{"compound": "Cd2Hg4Zn6Te3Se9", "space_group": "Fmm2", "method": "DFT (PBEsol)", "ΔH_mix relative to CdHg2Zn3Se6 (Pmm2) and CdHg2Zn3Te6 (Pmm2) [meV atom⁻¹]": 8.657}